DFT results

gas-phase release of a singly charged chlorine cation from GaCl(OH)2⁺ to form Ga(OH)2 by ωB97M-V//ωB97X-D3(BJ) (remark: not checked against measurements) => dissociation energy at 0 K 6.22 eV
α-quartz SiO2(0001) with a silanol number of 9.7 OH/nm² (all geminal), etch step (*O)2SiF2 + H2(g) → (*O)SiHF2 + *OH (H2 breaking the Si-O back bond), 1.44 nm² cell by HSE06-D3(BJ)//r2SCAN+rVV10 (remark: not checked against measurements) => adsorption energy before reaction (negative if bound) -0.09 eV, reaction energy (from the separated reactants to the product) 0.97 eV, reaction energy (from the separated reactants to the product, at the best site found) 0.82 eV
splitting of the Si–Si bond of the SiGe model cluster SiH(GeH3)2-SiH3 in water with OH⁻ as the etching species, 3 further explicit waters, etchant at 1 mol/L, associative path by PBE0-D3(BJ)/SMD//B3LYP-D4 (remark: this method missed its lab check; the change with temperature is unreliable) => log10 of the Eyring rate per bond in s⁻¹ (80 °C, 1 mol/L of etchant) 1.3
orthorhombic platinum silicide [Pnma], interstitial B (B_{i}) by DFT (PBEsol) (remark: the crystal distorts easily, so it may depend on the cell; a host atom left its site as it relaxed; another form has nearly the same energy) => relaxation volume (192-site supercell) 11.0 Å³, distance from the defect atom to the nearest Si atom 2.01 Å, Bader charge of the B defect atom -0.98 e
Co5 cluster on Co(0001), lowest form found, unreacted with the surface by RPBE (remark: the same calculation in r2SCAN+rVV10 missed its lab check) => binding energy per atom against isolated adatoms (positive if bound) 0.37 eV, energy to detach one atom as an isolated adatom 0.67 eV, energy per atom relative to the bulk metal 0.62 eV, binding energy per atom against free atoms (positive if bound) 3.73 eV, energy to split into adsorbed clusters of 3 and 2 atoms 1.01 eV
Al–Cl bond cleavage in Al(CH3CH(CH3)O)Cl* to give Al(CH3CH(CH3)O)* + Cl* on Al-terminated γ-TiAl(110) by harmonic transition-state theory on rev-vdW-DF2 (remark: this method missed its lab check on barriers) => log10 of the forward rate constant in s⁻¹ (200 °C) 4.3, log10 of the forward rate constant in s⁻¹ (300 °C) 5.9, log10 of the forward rate constant in s⁻¹ (400 °C) 7.0, log10 of the backward rate constant in s⁻¹ (300 °C, per site at unit coverages) 12.2
gas-phase dissociative ionization e⁻ + AsH2(NEtMe) → AsH(NEtMe) + H⁺ + 2 e⁻ by PBE0-D3(BJ)//ωB97X-D3(BJ) (remark: not checked against measurements) => thermochemical threshold energy at 0 K 16.35 eV
amorphous InGaZnO4 of low density (4.75 g/cm³), O atom (bonded to 2 Ga and 1 Zn; 2.37 Å from the defect) at interstitial H (charge +1; as a hydroxyl; nearest metals In at 2.8 Å, In at 2.8 Å, Ga at 2.8 Å, In at 2.9 Å and Ga at 2.9 Å) by LAK on r2SCAN geometries (remark: such values missed their lab check; a learned potential made the glass) => quadrupole coupling C_Q of ¹⁷O 4.85 MHz
MoF5I···AlFI2 product complex formed by gas-phase ligand exchange between MoF6 and AlI3, singlet by r2SCAN-D4//ωB97X-D3(BJ) (remark: not checked against measurements) => enthalpy at 298 K relative to the separated reactants -74.2 kJ/mol
TiO2 in the rutile structure with Dy on 2 of the Ti sites and 1 O site left vacant in 8 formula units, lowest arrangement found, stress-free, space group Imm2, the ideal rutile cell's axes a ≤ b, single domain at 0 K and fixed strain by DFT-LDA (remark: the same calculation in r2SCAN+rVV10 missed its lab check; undoped rutile TiO2 comes out much too soft) => lowest principal static permittivity 14.1, middle principal static permittivity 40.5, highest principal static permittivity 46.0
OH-terminated amorphous TiO2 (4.1 OH nm⁻²), tetrakis(dimethylamido)titanium adsorbed on a full inhibitor layer of bis(dimethylamino)dimethylsilane (bound by SiMe2(NMe2)2 + H* → SiC4H12N* + C2H7N; 2.0 per nm²), less one molecule per cell,, 1.46 nm² cell, gas at 10 Pa by transition-state theory on rev-vdW-DF2//r2SCAN+rVV10 (remark: not checked against measurements; one patch of a glass that a learned potential made; with estimated vibrations) => log10 of the equilibrium fractional coverage by the intact molecule, ignoring reactions (250 °C) -10.2
a free-standing (101) film of 3 cation layers cut from tetragonal (P42/nmc) Hf0.5Zr0.5O2, indexed on a 3.6 × 3.6 × 5.2 Å cell, Hf and Zr in alternate planes, bare by one-shot HSE06 on r2SCAN+rVV10 orbitals and geometries (remark: not checked against measurements; it may have no barrier to the lower form; only metastable) => surface energy (mean of both faces) 1.17 J/m2, energy relative to the bulk monoclinic (P21/c) phase 674.5 meV per cation
cubic silicon [Fd-3m], Al substituting for Si at the (111) coherent twin boundary, charge -1 by HSE06 on r2SCAN geometries (VASP) (remark: not checked against measurements) => segregation energy (on the site nearest the fault plane, negative if bound) -0.028 eV
unfunctionalized Cu2O(111), ordered monolayer of the phosphonic acid C6H6F9O3P (R-PO(OH)2 → RPO3H* + H*, R = 1H,1H,2H,2H-perfluorohexyl, H* on a surface anion) by rev-vdW-DF2 (remark: not checked against measurements; a non-stoichiometric surface may be more stable; a small difference, which magnifies errors; at one density or more, a proton has passed between the heads, so the equation gives their average form; at one density or more, includes a rearrangement of the surface; at one density or more, protons moved, so the layer isn't quite the equation's product) => reaction energy per added molecule (on going from 1.61 to 2.15 per nm², negative if favourable) -2.9 eV
otherwise clean GaAs(001)-c(4×4)α, reaction H* + H* → H2(g) (recombinative desorption) at the two atoms of one dimer (Ga-H and As-H), the dimer is the middle one of its block, 1.28 nm² cell by transition-state theory on HSE06-D3(BJ)//r2SCAN+rVV10 (remark: r2SCAN+rVV10 missed its lab check on barriers; the surface rearranged as it relaxed) => log10 of the rate constant of crossing the barrier in s⁻¹ (400 °C) 3.2, log10 of the rate constant of crossing the barrier in s⁻¹ (550 °C) 5.0, log10 of the rate constant of crossing the barrier in s⁻¹ (700 °C) 6.3
bilayer WSe2 (0° twist, sliding from AbA BcB to AbA CaC), under a vertical pressure of 0.5 GPa, sites lettered from the bottom, anions in capitals by rev-vdW-DF2 (remark: the same calculation in r2SCAN+rVV10 missed its lab check; sensitive to the choice of valence shells) => width of a shear domain wall (Frenkel-Kontorova model) 3.71 nm
H_i in a-Ga-Zn-O (Ga:Zn = 1:5), 28 sampled sites that can trap electrons, Fermi level at the conduction band minimum by HSE06 (relaxed in HSE06) (remark: a learned potential made the glass) => share of sites whose stable charge is +1 100 %
(10-10) surface of wurtzite ZnO with 1.5 HBr per nm² adsorbed on the bare surface, 1.34 nm² cell by RPBE//r2SCAN+rVV10 => shift of the vacuum level from the unmodified surface (against the potential deep in the slab) 0.21 eV
gaseous LaCl3(NH3)⁺, doublet, cation of: amminetrichlorolanthanum by ωB97X-D3(BJ) => shortest La-Cl distance (center to ligand) 2.526 Å, longest La-Cl distance (center to ligand) 2.724 Å, La-N distance 2.638 Å, smallest Cl-La-Cl angle 58 degrees, largest Cl-La-Cl angle 125 degrees, smallest Cl-La-N angle 86 degrees
diffusion of the Sc vacancy in bulk Al3Sc by rev-vdW-DF2 (remark: the same calculation in r2SCAN missed its lab check) => migration barrier 3.38 eV
hexagonal Lu5Ge3C [P63/mcm], r2SCAN structure by r2SCAN+SOC => product ρλ of resistivity and mean free path (constant mean free path, along a) 53.8 ×10⁻¹⁶ Ω m², product ρλ of resistivity and mean free path (constant mean free path, along c) 14.3 ×10⁻¹⁶ Ω m², product ρλ of resistivity and mean free path (constant mean free path, from the conductivity's mean over directions) 28.0 ×10⁻¹⁶ Ω m²
amorphous In-Ga-Zn-O (In:Ga:Zn = 2:2:1), O atom (bonded to 1 In and 2 Ga; 3.58 Å from the defect) at interstitial H (charge -1; as a hydroxyl; nearest metals Zn at 2.5 Å, Ga at 2.5 Å, In at 2.7 Å, Ga at 2.8 Å and Ga at 2.8 Å) by r2SCAN meta-GGA (remark: such values missed their lab check; a learned potential made the glass; metals trap two of the electrons, and in HSE06 such forms are almost never as stable as charge +1) => quadrupole coupling C_Q of ¹⁷O 4.74 MHz, field-gradient asymmetry η 0.37
amorphous In-Zn oxide (In:Zn = 1:5), O atom (bonded to 4 Zn at 1.91 to 2.17 Å), defect-free, quenched sample 2 by LAK on r2SCAN geometries (remark: such values missed their lab check; a learned potential made the glass) => quadrupole coupling C_Q of ¹⁷O 2.37 MHz
monoclinic hafnia [P21/c], Si–N defect pair (Si_{Hf}–N_{O}), in its lowest form at each charge by DD-r2SCAN (remark: not checked against measurements) => relaxation volume (charge -1, Fermi level at the valence band top) 4.5 Å³, relaxation volume (charge -1, Fermi level at the conduction band bottom) 3.3 Å³, slope of the formation energy with tensile biaxial strain in the (001) plane (charge -1, Fermi level at the valence band top) 91 meV/%, slope of the formation energy with tensile strain under uniaxial stress along [100] (charge -1, Fermi level at the valence band top) -29 meV/%